First-principles data

Within PBEsol, rhombohedral antimony (No. 166) is found to have a density of states within about 0.2 eV of the Fermi level of 0.072 states/eV per atom.
The (001) surface of TaSi2 (tantalum disilicide) (No. 70) (13.0 Å film) was studied in LDA, where its density of states within about 0.2 eV of the Fermi level equals 0.616 states/eV per atom.
The (010) surface of NiPdGeSi (No. 26) (11.8 Å film) was studied in PBEsol, where its density of states within about 0.2 eV of the Fermi level equals 0.446 states/eV per atom.
The (100) surface of Y2Pd2Pb intermetallic (No. 127) (3.9 Å film) was studied in PBEsol (remark: doubtful), where its density of states within about 0.2 eV of the Fermi level equals 0.757 states/eV per atom.
Sn3S2Se3Te (Cm) was studied in LDA (remark: doubtful), where its density of states within about 0.2 eV of the Fermi level equals 0.121 states/eV per atom.
Within LDA, the (100) surface of ZrPtSi2 (zirconium platinum silicide) (No. 31) (6.1 Å film) is found to have a density of states within about 0.2 eV of the Fermi level of 0.507 states/eV per atom.
The (110) surface of L10 CuNi (No. 123) (3.5 Å film) was studied in PBE (remark: doubtful), where its density of states within about 0.2 eV of the Fermi level equals 1.869 states/eV per atom.
Within LDA, the (010) surface of ZrTiSi2 (P21/m) (3.7 Å film) is found to have a density of states within about 0.2 eV of the Fermi level of 0.727 states/eV per atom.
The (010) surface of SrCaNi4As4 (strontium calcium nickel arsenide) (No. 12) (6.1 Å film) was studied in WC, where its density of states within about 0.2 eV of the Fermi level equals 0.610 states/eV per atom.
A freestanding sheet of WVS4 (tungsten vanadium sulfide) (No. 12) (3 layers) was studied in r²SCAN+D3(BJ)-ATM, where its density of states within about 0.2 eV of the Fermi level equals 0.436 states/eV per atom.
Within LDA, the (100) surface of NaMnP (sodium manganese phosphide) (No. 129) (7.5 Å film) is found to have a density of states within about 0.2 eV of the Fermi level of 0.658 states/eV per atom, a spin polarisation near the Fermi level of -59.99 % and a largest spin moment on one atom of 2.768 μB.
Within PBE, HfGe2 (Cmcm) is found to have a density of states within about 0.2 eV of the Fermi level of 0.256 states/eV per atom.
Within PBE, the (100) surface of SrAuSi3 (strontium gold silicide) (No. 107) (8.9 Å film) (remark: doubtful) is found to have a density of states within about 0.2 eV of the Fermi level of 0.239 states/eV per atom.
The (11-20) surface of InGaBi2 intermetallic (No. 166) (6.4 Å film) was studied in PW91 (remark: doubtful), where its density of states within about 0.2 eV of the Fermi level equals 0.551 states/eV per atom.
Within WC, a freestanding sheet of 1T-tantalum disulfide (No. 164) (2 layers) is found to have a density of states within about 0.2 eV of the Fermi level of 0.490 states/eV per atom.
A (110) film of NiPd (about 8 Å thick ({100} on the underlying cubic axes), with Cu for the outermost Ni) was studied in PBE, where its density of states within about 0.2 eV of the Fermi level equals 1.383 states/eV per atom, its spin polarisation near the Fermi level equals -69.77 % and its largest spin moment on one atom equals 0.799 μB.
VGeSn (No. 43) was studied in PBEsol, where its density of states within about 0.2 eV of the Fermi level equals 0.677 states/eV per atom, its spin polarisation near the Fermi level equals 31.65 % and its largest spin moment on one atom equals 0.601 μB.
Within PBE, the (001) surface of C49 titanium disilicide (No. 63) (12.5 Å film) is found to have a density of states within about 0.2 eV of the Fermi level of 0.292 states/eV per atom.
Within PBEsol, a (001) film of CoPt (about 9 Å thick ({10-10} on the underlying hexagonal axes), with Fe for the outermost Pt) is found to have a density of states within about 0.2 eV of the Fermi level of 0.960 states/eV per atom, a spin polarisation near the Fermi level of -61.88 % and a largest spin moment on one atom of 2.915 μB.
Within PBEsol, the (110) surface of TiCu intermetallic (No. 123) (7.4 Å film) is found to have a density of states within about 0.2 eV of the Fermi level of 1.495 states/eV per atom.
Within PBE+D3(BJ), a freestanding sheet of SnVS2Se2 (No. 6) (1 layer) is found to have a density of states within about 0.2 eV of the Fermi level of 0.459 states/eV per atom and a spin polarisation near the Fermi level of 53.89 %.
A (010)-cut slab of TaWSi4 (tantalum tungsten silicide) (about 8 Å thick ({001} on the underlying tetragonal axes)) was studied in PBEsol (remark: doubtful), where its density of states within about 0.2 eV of the Fermi level equals 0.391 states/eV per atom.
The (111) surface of Cu (Fm-3m) (16.4 Å film) was studied in BLYP, where its density of states within about 0.2 eV of the Fermi level equals 0.303 states/eV per atom.
The (11-20) surface of NbSi3C4 (No. 160) (4.7 Å film) was studied in r²SCAN, where its density of states within about 0.2 eV of the Fermi level equals 0.155 states/eV per atom.
A freestanding sheet of 1T-platinum diselenide (No. 164) (5 layers) was studied in LDA, where its density of states within about 0.2 eV of the Fermi level equals 0.223 states/eV per atom.
Within PBEsol, the (11-20) surface of CoAgAl intermetallic (No. 156) (7.0 Å film) is found to have a density of states within about 0.2 eV of the Fermi level of 0.808 states/eV per atom, a spin polarisation near the Fermi level of -36.51 % and a largest spin moment on one atom of 1.566 μB.
The (100) surface of SnSb (P4/mmm) (12.4 Å film) was studied in PBE, where its density of states within about 0.2 eV of the Fermi level equals 0.659 states/eV per atom.
The (110) surface of Heusler InCu2Sc (No. 225) (11.2 Å film) was studied in PBEsol, where its density of states within about 0.2 eV of the Fermi level equals 0.536 states/eV per atom.
Within LDA, the (010) surface of TiGeSi (No. 44) (8.7 Å film) is found to have a density of states within about 0.2 eV of the Fermi level of 0.455 states/eV per atom.
Within PBEsol, the (001) surface of rock-salt hafnium nitride (6.7 Å film) is found to have a density of states within about 0.2 eV of the Fermi level of 0.319 states/eV per atom.
A (100) film of TiNbO4 (about 13 Å thick ({110} on the underlying tetragonal axes)) was studied in r²SCAN, where its density of states within about 0.2 eV of the Fermi level equals 0.429 states/eV per atom.
Within PBE, the (100) surface of MgInAl2Si2 (Pmn21) (7.9 Å film) is found to have a density of states within about 0.2 eV of the Fermi level of 0.417 states/eV per atom.